Calculated properties

With r2SCAN ΔSCF, we obtain for a Zn atom (neighbours O at 1.94, 2.00 and 2.00 Å; H at 1.61 Å; nearest metal Ga at 2.81 Å; 1.61 Å from the defect) at an O vacancy holding one H (charge -1; as H on metal; the missing O was bonded to 1 In, 1 Ga and 1 Zn; nearest metals In at 1.6 Å, Ga at 1.7 Å, Zn at 2.5 Å, Zn at 2.7 Å and Ga at 3.7 Å) in amorphous-phase InGaZnO4 (remark: not checked against measurements; a learned potential made the glass; metals trap two of the electrons, and in HSE06 such forms are almost never as stable as charge +1; without the cell's charged background, about 0.2 eV higher per unit of positive charge) a Zn 2p chemical shift in binding energy, referenced to the average of all Zn sites in the defect-free film of 0.26 eV.